the reaction Ir(EtCp)(cod)* → Ir(EtCp)* + cod* on Ir(211) precovered with 7.7 O per nm² (1.82 nm² cell, cod: 1,5-cyclooctadiene) was studied in r²SCAN+rVV10//rev-vdW-DF2 (remark: the same calculation in rev-vdW-DF2 missed its lab check on clean surfaces' barriers; any barrier to entering the layer is left out), where its ETS relative to the gas-phase reactant equals -1.46 eV.
Within r²SCAN+rVV10, polar orthorhombic (Pca21) Hf0.5Zr0.5O2 with Al on 6.25% of the cation sites and Ta on 6.25% of the cation sites ((001) film at 0% biaxial strain, one quasi-random Hf14Zr14Al2Ta2O64 cell, lowest unconstrained path found for polarization reversal in 32 formula units) (remark: not checked against measurements) is found to have a ferroelectric switching barrier of 31.6 meV per formula unit.
Within HSE06, a substitutional chlorine impurity (Cl_O) in amorphous In-Ga-Zn-O of composition In:Ga:Zn = 4:1:1 (averaged over sites) (remark: a learned potential made the glass; not checked against measurements; the sites that gave a value needn't be typical) is found to have a reaction energy for filling the oxygen vacancy with ½Cl₂ (charge state +2 → +1, Fermi level at the CBM, negative if favorable) of -1.05 eV.
The 11 O atoms (those within 4 Å of the defect) at an O vacancy (charge 0; the missing O was bonded to 1 In and 2 Ga; nearest metals Ga at 1.5 Å, Ga at 1.8 Å, In at 2.9 Å, In at 2.9 Å and Zn at 3.2 Å) in In-Ga-Zn oxide (amorphous, 1:2:1 metal atomic ratio) was studied in r2SCAN (remark: not checked against measurements; a learned potential made the glass), where its mean initial-state O 1s core-level shift (CLS) in binding energy vs. the same atoms without the defect equals -0.03 eV.
The etch step (*GeH)(*Si)2Si(OH) + H2O(g) → (*GeH)(*Si)Si(OH)2 + *SiH (H2O breaking the Si-Si back bond) on hydrogen-passivated Si₀.₅Ge₀.₅(100)-2×1 surface with a single H bonded to every dimer atom (scission of the 2.36 Å bond at the Si center initially coordinated by one O (1.66 Å), two Si (2.35, 2.36 Å) and one Ge (2.47 Å), 1.22 nm² cell) was studied in r²SCAN+rVV10 (remark: one random arrangement of the alloy), where its length of the new silicon–oxygen bond in the reaction product equals 1.65 Å and its length of the new silicon–hydrogen bond in the reaction product equals 1.49 Å.
the reaction CH3OH* → CH3* + OH* on Ru(10-15) precovered with 1.2 dmpd per nm² (1.69 nm² cell, dmpd: 2,4-dimethylpentadienyl) was studied in rev-vdW-DF2 (remark: this method missed its lab check on clean surfaces' barriers; the clean surface was searched harder than the layer; the clean surface's cell may differ in width), where its ΔEa,app (covered − clean), with gas-phase reference states equals 0.29 eV.
Within r²SCAN on HSE06 geometries, Ta on Hf's site next to interstitial H in HfZrO4 (Pc) (polar orthorhombic phase, Hf and Zr in alternate (001) planes, charge +1, spin 1/2, about C1 symmetry, nucleus: O with 1 Hf at 2.12 Å, 2 Zr at 2.15 to 2.23 Å and 1 Ta at 2.22 Å, 2.22 Å from the atom with the most spin) (remark: this charge is never the stable one; in a test radical the isotropic part was over 25% off the all-electron value) is found to have a Fermi contact hyperfine coupling a_iso of ¹⁷O of -3.33 MHz and a ¹⁷O anisotropic HFCC A_aniso (A∥ = A_iso + 2A_aniso) of -3.54 MHz.
Within HSE06//r²SCAN+rVV10, the tetragonal SrTiO₃(001) surface with SrO termination, bare to begin with, plus 5.0 adsorbed HF per nm² (1.21 nm² slab cell) (remark: a rebuilt layer, which a real surface needn't reach) is found to have a HOMO level of the slab's upper half relative to vacuum of -7.18 eV and an E_LUMO − E_vac for the upper half of the slab of -3.58 eV.
Within optB88-vdW//rev-vdW-DF2, the reaction C2H6* → 2 CH3* on Al/Cu-terminated θ-CuAl2(101) (remark: not checked against measurements) is found to have a surface reaction energy ΔE, each adsorbate in its own cell of 0.00 eV.
Within r2SCAN, a Ga atom (bonded to 4 O; 2.55 Å from the defect) at interstitial H (charge +1; as a hydroxyl; nearest metals In at 2.5 Å, Ga at 2.6 Å, In at 2.6 Å, Ga at 2.8 Å and In at 2.8 Å) in amorphous In-Ga oxide (In:Ga = 2:1) (remark: such values missed their lab check; a learned potential made the glass) is found to have a ⁷¹Ga quadrupole coupling constant (C_Q) of 20.8 MHz and an asymmetry parameter η of the electric field gradient tensor of 0.45.
Within rev-vdW-DF2, cyclo[CCH₂CH₂CHCCHCH₂CH]* on Pt(111) is found to have a minimum bond length from adsorbed-species carbon to surface platinum of 2.03 Å and a maximum C–C bond distance in the adsorbate of 1.55 Å.
Within CCSD(T)//ωB97X-D3(BJ), the gas-phase dissociative electron attachment e⁻ + InMe(Me-amd) → InMe + Me-amd⁻ (Me-amd: N,N'-dimethylacetamidinato) (remark: not checked against measurements) is found to have a reaction threshold energy from thermochemistry at 0 K of 0.23 eV.
an extra Y atom in amorphous hydrogenated SiC (SiC:H) containing 42% H (charge state 0, ground-state site in each structural model, averaged over models) was studied in r2SCAN (remark: this method missed its lab check; the glass is a bond-switching model; charge or spin leaves the guest in some cells), where its shortest interatomic distance from Y equals 2.13 Å.
An O atom (bonded to 1 Si at 1.66 Å, 1 Al at 1.84 Å and 1 Zr at 2.24 Å; bonded to the added Al; 0.1 Å into the orthorhombic Hf0.5Zr0.5O2 from the interface) at an O vacancy with 2 Al in place of Zr and Hf beside it (charge 0; 1.2 Å into the orthorhombic Hf0.5Zr0.5O2 from the interface) in a stack of amorphous SiO₂ with an orthorhombic Hf₀.₅Zr₀.₅O₂(100) overlayer was studied in r²SCAN ΔSCF on HSE06 geometries (remark: atoms' shifts narrowly missed their lab check; one small model of the interface; the alloy is an ordered stand-in), where its change in the same atom's O 1s binding energy on introducing the defect equals 0.52 eV.
Pca2₁ ZrO₂ with 6.25% Er on cation sites, compensated by vacancies on 1.56% of O sites (lattice-matched to the polar phase's (111) plane under -2% biaxial strain, own minimum-energy orientation, cation disorder from a single Zr₃₀Er₂O₆₃ SQS) was studied in r²SCAN+rVV10 (remark: not checked against measurements; 4f levels left out), where its calculated VBM–CBM gap (counting any defect levels) equals 3.69 eV.
A Li substitutional on Ga paired with a Li interstitial defect in beta-gallia (charge 0, spin 1/2, on the Ga site with 4 O at a mean 1.84 Å, about C1 symmetry, nucleus: Ga with 4 O at 1.81 to 1.88 Å, 1.88 Å from the atom with the most spin) was studied in r²SCAN on HSE06 geometries (remark: a lower, rearranged state exists), where its ⁶⁹Ga quadrupole coupling constant equals -22.9 MHz and its Voronoi spin population of the atom equals -0.006 electrons.
An ordered monolayer of the alkyne C8H6 (R-C≡CH → RCC* + ½ H2, R = phenyl) on bare Co(0001) (3.81 molecules per nm², 2 per cell) was studied in rev-vdW-DF2 (remark: not checked against measurements), where its energy change per molecule on reaction of the gas with the uncoated surface (negative if energy is released) equals -2.43 eV, its monolayer formation energy per unit area from the uncoated surface and the gas (negative if favourable) equals -9.2 eV/nm² and its work function of the bare surface equals 5.23 eV.
Within ωB97X-D3(BJ), the reactant adduct of the vapor-phase abstraction step GaF₃ + GeH₃ → GaF₂ + GeH₃F (spin doublet) is found to have a S − ΣS(free reactants) at 298 K, 1 bar of -124.8 J/(mol K), a length of the additional Ga-Ge bond between the two reactants of 2.72 Å, an order of the additional gallium-germanium bond between the two reacting species from Mayer analysis of 0.37, an overall charge on the first reactant's atoms by Hirshfeld (stockholder) partitioning of -0.28 e and an integrated spin density on the atoms of reactant 1 of 0.35.
A Zn atom (bonded to 4 O; 2.76 Å from the defect) at an O vacancy holding one H (charge +1; as H on metal; the missing O was bonded to 1 In and 3 Zn; nearest metals Zn at 1.9 Å, Zn at 1.9 Å, In at 2.4 Å, Zn at 2.8 Å and In at 3.0 Å) in a-In-Zn-O (cation ratio In:Zn = 1:2) was studied in LAK on r²SCAN geometries (remark: such values missed their lab check; a learned potential made the glass; includes a lasting rearrangement of the glass), where its C_Q(⁶⁷Zn) equals 19.6 MHz.
Within LAK on r²SCAN+rVV10 geometries, 2H-WSe₂ (P63/mmc) substitutionally doped with bromine to 3.2×10²⁰ cm⁻³ (1% of the selenium sites) (layered crystal in bulk form, neutral dopant superlattice, r2SCAN+rVV10 cell parameters of the undoped host, SOC excluded) (remark: the same calculation in HSE06 missed its lab check) is found to have an optical effective mass along the c axis (undoped host, rigid bands, same electron concentration) of 0.508 m_e and a Drude effective mass transverse to the c axis of the dopant-free host with the same number of electrons in rigid bands of 0.561 m_e.
the gas-phase silylation PtCl2(CO)2 + SiHCl3 → Pt(SiCl3)Cl(CO)2 + HCl was studied in PW6B95-D3(BJ)//ωB97X-D3(BJ) (remark: not checked against measurements), where its enthalpy change of the reaction at 298 K equals -31.9 kJ mol⁻¹.
Within HSE06, N_O near the a-Al₂O₃/a-InGa₃Zn₂O₈ interface (d = 1.8 Å from interface 1 into a-Al₂O₃, first shell 2 Al / 1 Ga) (remark: one site in one model; this method missed its lab check; includes rebonding) is found to have a vertical CTL (0 → +1) referenced to the VBM of a-InGa₃Zn₂O₈ of 0.15 eV, a relaxation energy after the vertical transition from charge 0 to +1 of 1.77 eV and a total mass-weighted displacement, +1/0 of 7.1 amu^½ Å.
Within ωB97M-V/C-PCM//B3LYP-D4, the B(OH)₂-OSi(OH)₃ + H₃PO₄ + H₃O⁺ reaction in water (B-O cleavage, borosilicate glass cluster model) (3 extra explicit H2O, [preassociated etchant] = 1 M, associative mechanism) (remark: this method missed its lab check) is found to have a Gibbs energy of activation at 25 °C taken as the largest increase from the reactants or any preceding minimum of 73.6 kJ mol⁻¹ and a log10(k_Eyring/s⁻¹) per bond at 25 °C with 1 mol/L pre-associated etchant of -0.1.
A C substitutional on O in monoclinic zirconium oxide (#14) (O site with Zr coordination number 3 and average bond distance 2.09 Å, supercell moment 1 μB for charge +5, 0 μB for charge +4, metastable atomic arrangement for charge +4) was studied in HISS (remark: it has rearranged away from the named sites; one charge is never the lowest (negative U); such barriers missed their lab check, and real ones can be far lower), where its classical electron-capture energy barrier from the crossing of the configuration-coordinate curves, initial charge +5 equals 0.29 eV and its electron capture barrier from Marcus theory (initial charge state +5) equals 0.14 eV.
Within binary-encounter-Bethe (BEB) theory on G0W0 levels//ωB97X-D3(BJ), gaseous InH2(OH2) (name: aquadihydridoindium) (remark: not checked against measurements) is found to have an electron-impact ionisation rate coefficient for Maxwellian electrons at kT = 2 eV of 8.2e-16 m³/s, an electron-impact ionisation rate coefficient for Maxwellian electrons at kT = 3 eV of 4.1e-15 m³/s, an electron-impact ionisation rate coefficient for Maxwellian electrons at kT = 5 eV of 1.8e-14 m³/s and an electron-impact ionisation rate coefficient for Maxwellian electrons at kT = 10 eV of 7e-14 m³/s.
Within HISS, an O dangling bond (backed by one Al) with added H near the interface of amorphous Al2O3 on monolayer WSe2 (z = 1.0 Å into amorphous Al₂O₃, with z = 0 at interface 2) (remark: one site in one model; shallow levels aren't counted; a lower structure may be missing) is found to have a lowest-energy charge state throughout the monolayer WSe₂ gap of 0.00 e.
An As substitutional paired with a Zn substitutional in diamond cubic elemental silicon (#227) (total magnetization (μB): 1 for q = 0, 0 for q = -1) was studied in r2SCAN (remark: less sure for a partly filled level; depends on the cell's size; such barriers missed their lab check, and real ones can be far lower), where its electron capture barrier from Marcus theory (initial charge state 0) equals 2.21 eV and its hole capture barrier from Marcus theory (initial charge state -1) equals 0.15 eV.
the reaction Hf(CH3)(Cp)* → Hf(Cp)* + CH3* on Hf/N-terminated HfN(100) was studied in harmonic transition-state theory on RPBE//rev-vdW-DF2, where its 200 °C forward rate constant, log10(k/s⁻¹) equals 2.6, its 300 °C forward rate constant, log10(k/s⁻¹) equals 4.4, its 400 °C forward rate constant, log10(k/s⁻¹) equals 5.7 and its common logarithm of the rate constant of the back reaction in s⁻¹ per site, at 300 °C and unit coverages equals 5.3.
Within ωB97M-V/C-PCM//B3LYP-D4, the aqueous cleavage of the Si-O bond of Si(OSiH3)2F-OSiH3 (a cluster model of SiO2) by NH2OH (by its O) (3 further explicit waters, etchant at 1 mol/L, associative path) (remark: this method missed its lab check) is found to have a Gibbs free energy of the reactant complex relative to the separated reactants at 25 °C of 31.0 kJ mol⁻¹, a first transition-state free energy referenced to the reactants at infinite separation (silicon–oxygen bond formation, 25 °C) of 55.3 kJ mol⁻¹, a relative free energy ΔG of the adduct IM1 at 25 °C (separated reactants taken as zero) of 23.9 kJ mol⁻¹, a ΔG(IM2) relative to isolated reactants (adduct, T = 25 °C) of 78.6 kJ mol⁻¹ and a G(product complex) − G(separated reactants) at 25 °C of 31.7 kJ mol⁻¹.
Within HSE06-D3(BJ)//r²SCAN+rVV10, the reaction O-SiH2I* + O → O-SiHI* + OH (hydrogen abstraction by a radical; following O-H* + SiH2I2 → O-SiH2I* + HI; the grafted Si is bonded to one O of the surface) on α-cristobalite SiO2(101) with 4.9 single silanols per nm² (1.63 nm² cell) is found to have a calculated E_gap (thin slab, incl. surface states, before reaction) of 6.28 eV, an E_HOMO (slab, vs. vacuum, before reaction) of -7.59 eV, a lowest unoccupied eigenvalue of the slab prior to the step (E_vac = 0) of -1.31 eV, a calculated electronic gap of the thin slab model with its surface states following the reaction and release of any volatile product of 2.79 eV, a post-reaction HOMO level of the slab relative to E_vac (any gaseous by-product removed) of -6.14 eV and an energy of the slab's lowest unoccupied state relative to the vacuum level after reaction and removal of any gas-phase product of -3.35 eV.
Within r²SCAN+rVV10, an IrAl(001)/KNbO₃(001)/IrAl(001) capacitor (P4mm film, Ir-terminated electrodes) under short-circuit boundary conditions (16 cation planes thick, ending in NbO2 below and KO above, CsCl-type IrAl strained to fit the film, abrupt single-domain model, polarized toward the top interface, reached by spontaneous reversal from the opposite polarity) (remark: not checked against measurements; the electrode is strained by up to 6.1%; sensitive to the k-mesh; carriers spilled into the film in r2SCAN+rVV10, so barriers and fields reflect a pinned band edge, not the interface) is found to have an E⊥ in the film (normal to the film plane, negative if opposing P) of -1.4 MV/cm.
Within r2SCAN, an O atom (bonded to 2 In and 1 Ga; 3.02 Å from the defect) at an O vacancy holding one H (charge -1; as H on metal; the missing O was bonded to 3 In and 1 Ga; nearest metals Ga at 1.5 Å, In at 2.4 Å, In at 2.4 Å, In at 2.5 Å and Ga at 3.6 Å) in amorphous In-Ga oxide (In:Ga = 1:1) (remark: not checked against measurements; a learned potential made the glass; it may ionize in a larger cell; metals trap two of the electrons, and in HSE06 such forms are almost never as stable as charge +1; without the cell's charged background, about 0.2 eV higher per unit of positive charge; with the core hole its sign may differ) is found to have a ΔEB(O 1s, initial state) with respect to the pristine-film O average of -0.21 eV and an initial-state ΔBE(O 1s) vs. the same atom without the defect of 0.02 eV.